At the DFT (r2SCAN) level, K2Ir3ZnP4 (space group C222) (no spin) shows a theoretical E<sub>gap</sub> of 0.0 eV.